First-principles data

At the PBEsol level, Li$_{2}$Ag$_{5}$In in I4/mmm, #139 shows a resistivity ρ at 300 K of 5.8 uOhm cm.
According to PBEsol, LiMgGa$_{2}$ in P4/mmm, #123 has a resistivity ρ at 300 K of 7.3 uOhm cm.
According to r2SCAN, Ru2AlSi in Fm-3m has a resistivity ρ at 300 K of 5.7 uOhm cm.
According to PBEsol, Ni$_{3}$InPbS$_{2}$ in R-3m, #166 has a resistivity ρ at 300 K of 71.1 uOhm cm.